First-principles data

formula; space group; case; functional; D(E) averaged from about 0.4 eV below to about 0.4 eV above EF [states/eV per atom]
Sc2Pt3CuSi4; P-4m2; Co substituting for Pt (12-fold site), 1 in 12; r2SCAN; 0.452